At the r2SCAN+U level, CuCoScF7 (P-1) shows a density of 4.14 g/cc and an energy above the convex hull of competing phases of 49 meV per atom.

At the r2SCAN+rVV10 level, ZnBe2S3 (Cc) shows a density of 3.13 g/cc, an energy above the convex hull of competing phases of 15 meV per atom and a cohesive energy of 4.25 eV/atom.

According to DFT (r2SCAN), W2CrCu3 (P4mm) has a density of 12.48 g/cc, an energy above the convex hull of competing phases of 72 meV per atom, a cohesive energy of 5.11 eV/atom and a density of states at the Fermi energy of 0.32 per eV per atom.

At the DFT (r2SCAN) level, LiNbFe2P2 (P4/nmm) shows a density of 5.62 g/cc, a cohesive energy of 4.67 eV/atom and a density of states at the Fermi energy of 0.312 per eV per atom.